Computed values

Mg2RuIrZn2 intermetallic in Pm
functional: BLYP
mean density of states in a window of roughly ±0.4 eV centred on E_F: 0.554 states/eV per atom
electron spin polarization in an energy window around E_F: -9.80 %
largest atomic spin magnetic moment: 0.423 Bohr magnetons

TiIrCoAl in F-43m, Mn substituting for Ir, 1 in 8
functional: PBEsol
mean density of states in a window of roughly ±0.4 eV centred on E_F: 0.491 states/eV per atom
electron spin polarization in an energy window around E_F: 41.14 %
cell spin magnetic moment: 5.972 Bohr magnetons
largest atomic spin magnetic moment: 0.816 Bohr magnetons

nickel selenide (NiSe) in P63/m
functional: GAM
mean density of states in a window of roughly ±0.4 eV centred on E_F: 0.702 states/eV per atom

omega-phase Ti, La_Ti (14-fold site), dopant: La, 2.78%
functional: mBEEF
mean density of states in a window of roughly ±0.4 eV centred on E_F: 1.124 states/eV per atom